Computed values

[transition-state theory on optB88-vdW//r2SCAN+rVV10] amorphous Al2O3 with 7.2 OH/nm², reaction OH* + benzotriazole → C6H4N3* + H2O, 1.11 nm² surface unit cell, gas-phase pressure of 10 Pa (remark: not checked against measurements; one patch of a glass that a learned potential made; other bonds change too; the slab has a lower form): Arrhenius activation energy of desorption of the gaseous product (250 °C) = 0.75 eV, log10 of the rate constant of desorption of the gaseous product in s⁻¹ (250 °C) = 10.1